{"formula": "monoclinic ordered Bi₂Te₂.₅Se₀.₅", "sg": "C2/m, #12", "xc": "r2SCAN+rVV10", "interband imaginary permittivity ε″ at 3 eV": 24, "interband imaginary permittivity ε″ at 5 eV": 3.1}
{"formula": "orthorhombic ordered La₂Ge₀.₅Si₀.₅Se", "sg": "Imma, #74", "xc": "r2SCAN+rVV10", "interband imaginary permittivity ε″ at 3 eV": 7.9, "interband imaginary permittivity ε″ at 5 eV": 7.6}
{"formula": "tetragonal PdGa₅", "sg": "I4/mcm, #140", "xc": "r2SCAN", "interband imaginary permittivity ε″ at 3 eV": 18, "interband imaginary permittivity ε″ at 5 eV": 5.5}
{"formula": "tetragonal La₂Pd₃AuSn₄", "sg": "P4̄m2, #115", "xc": "r2SCAN", "interband imaginary permittivity ε″ at 0.5 eV": 41, "interband imaginary permittivity ε″ at 0.75 eV": 32, "interband imaginary permittivity ε″ at 1 eV": 21, "interband imaginary permittivity ε″ at 1.25 eV": 17, "interband imaginary permittivity ε″ at 1.5 eV": 16, "interband imaginary permittivity ε″ at 2 eV": 15}